DFT results

At the RPBE ΔSCF on r²SCAN+rVV10 geometries level, a surface Co atom (bonded to H and 9 Co; level with the adsorbate-free surface's top heavy atom; one of 3 alike) beside the adsorbed product of the step SiHMe3 → SiMe3* + H* on clean (0001) surface of cobalt (θ = 1.19 nm⁻²) (remark: its lab check passed, but had no case like this; its calibration, in a metal, may not carry over; the product may have lower forms; about the mean of a spin-split line) shows a Co 2p3/2 core-level binding energy relative to E_F (calibrated against one experimental peak) of 778.18 eV.